Computed values

PBEsol gives Li2CoSnS4 (Fmm2) (remark: doubtful: the gap is so narrow that the bands may be inverted) a hole mass (harmonic mean over directions) of 3.072 m_e.

PBEsol predicts that Mg4GeSiO8 (P3m1) (+1.6% uniaxial strain along [0001], other dimensions held) has a hole mass (harmonic mean over directions) of 3.781 m_e, an energy relative to the unstrained cell of 2.581 meV/atom and a uniaxial stress, positive in tension of 5.194 GPa.

GLLB-SC predicts that Cs2SrV4O12 (P4/mmm) (+3% uniaxial strain parallel to [001]) (remark: doubtful) has a hole mass (harmonic mean over directions) of 3.993 m_e.

r2SCAN predicts that Al3GaO6 (Cm) has a hole mass (harmonic mean over directions) of 3.753 m_e.

PBE gives Al4P3As (Cm) (-3.6% uniaxial strain along [010], other dimensions held) a hole mass (harmonic mean over directions) of 0.325 m_e, an energy relative to the unstrained cell of 13.66 meV/atom and a uniaxial stress, positive in tension of -5.738 GPa.

optB88-vdW predicts that GeSi2O6 (C222) (remark: doubtful) has a hole mass (harmonic mean over directions) of 3.089 m_e.

r2SCAN+D3(BJ) predicts that Sn2SSe3 (P-3m1) (-1% biaxial strain in the (0001) plane) has a hole mass (harmonic mean over directions) of 0.536 m_e, an energy relative to the unstrained cell of 2.307 meV/atom and a mean in-plane stress, positive in tension of -1.441 GPa.

PBE gives BaCaSn2O6 (P4/mmm) (lattice parameters set to SrCaSn2O6 values) (remark: doubtful) a hole mass (harmonic mean over directions) of 1.913 m_e.

PBEsol gives fluorite SrCl2 (Fm-3m) (on the lattice of BaCl2) a hole mass (harmonic mean over directions) of 1.201 m_e.

LAK gives CrF2 (chromium(II) fluoride) (P21/c) (+2.25% uniaxial strain parallel to [100]) a hole mass (harmonic mean over directions) of 5.151 m_e and a largest spin moment on one atom of 3.745 μB. In experiments on unstrained CrF2 (P21/c), the ordered moment is 3.96 μB (for Cr, 4.2 K).

LDA gives BaSrZr2O6 (Fm-3m) ((001) biaxial strain, ε = -2.4%) (remark: doubtful) a hole mass (harmonic mean over directions) of 1.191 m_e.

r2SCAN gives Sc2InAl3Cd3O12 (Cm) (lattice parameters set to Sc2InAl3Mg3O12 values) (remark: doubtful) a hole mass (harmonic mean over directions) of 2.789 m_e.